Q: What does r²SCAN+rVV10 give for Ga2Te2S (space group Cc)?
A: The distance to the next valence band is 0.52 eV.

Task: estimate the r²SCAN result for AgCu2TeO6 (space group C2/c).
Answer: electron mass (at 4° from the normal to the bc plane) 2.4 m_e, electron mass (at 4° from c) 5.8 m_e and electron mass (along b) 7.3 m_e

Task: estimate the r²SCAN+U result for Bi2CuO7S (space group C2/c).
Answer: sizes of spin moments (with spin-orbit coupling, Cu) 0.69 μB

Q: What does r²SCAN+U give for MnCu2O4 (space group I41/amd)?
A: The volume is 11.3 Å³/atom.

Task: estimate the r²SCAN result for AgTi3 (space group P4/nmm).
Answer: bulk modulus 112 GPa

Task: estimate the r²SCAN result for GaPO4 (space group C2221).
Answer: bulk over shear modulus 0.76, longitudinal sound speed 4.02 km/s, transverse sound speed 2.78 km/s, mean sound speed 3.02 km/s, Debye temperature 374 K and minimum lattice thermal conductivity 0.92 W/(m K)

Q: What does r²SCAN+rVV10 give for ErHo3Cs4Se8 (space group R-3m)?
A: The electron mass (in the ab plane) is 0.42 m_e and the electron mass (along c) is 0.55 m_e.

Task: estimate the r²SCAN+rVV10 result for KSrYCl6 (space group P-31c).
Answer: electron effective mass 4.00 m_e